We ran RPBE ΔSCF on r2SCAN+rVV10 geometries on a surface Co atom (bonded to 9 Co, and to N of the adsorbate; 0.1 Å above the adsorbate-free surface's top heavy atom) beside intact adsorbed aniline on pristine Co(0001) (coverage = 1.19/nm2) (remark: its lab check passed, but had no case like this; its calibration, in a metal, may not carry over; about the mean of a spin-split line) and found that its Co 2p3/2 binding energy (referenced to the Fermi level, calibrated to one measured line) is 778.15 eV.